Calculated properties

Sc2MgIr2Sb2 (space group I-42d) by DFT (r2SCAN) => shear modulus 57 GPa, Young's modulus 150 GPa
Ti3C2Cl2 (space group R-3m) by DFT (r2SCAN) => shear modulus 36 GPa, Young's modulus 89 GPa
Cs₂Al₂OSe₃ (space group P-1, No. 2) by DFT (r2SCAN) => shear modulus 6 GPa, Young's modulus 16 GPa
NbSI₃ (space group Pna2₁, No. 33) by r²SCAN+D4 => shear modulus 6 GPa, Young's modulus 14 GPa
Pd₅AgHg₂ (space group I4/mmm, No. 139) by DFT (r2SCAN) => shear modulus 31 GPa, Young's modulus 88 GPa
MgPo (space group P63/mmc) by r²SCAN+rVV10 => shear modulus 24 GPa, Young's modulus 62 GPa
TlCuSe₄ (space group P2₁2₁2₁, No. 19) by r²SCAN+rVV10 => shear modulus 13 GPa, Young's modulus 34 GPa
SrErAl₃SiO₃N₄ (space group P6₃mc, No. 186) by DFT (r2SCAN) => shear modulus 92 GPa, Young's modulus 234 GPa
VS₃ (space group P2₁/m, No. 11) by r²SCAN+rVV10 => shear modulus 25 GPa, Young's modulus 64 GPa
ZrCoGe (space group P-62m, No. 189) by DFT (r2SCAN) => shear modulus 88 GPa, Young's modulus 221 GPa
Ca₄MgHgAs₄ (space group P2₁, No. 4) by DFT (r2SCAN) => shear modulus 29 GPa, Young's modulus 73 GPa
Cu₂HfO₄ (space group I4₁/a, No. 88) by r²SCAN+U => shear modulus 88 GPa, Young's modulus 234 GPa